{"compound": "Zn4SeS3", "space_group": "No. 160", "method": "r²SCAN", "cell volume per atom [Å³/atom]": 20}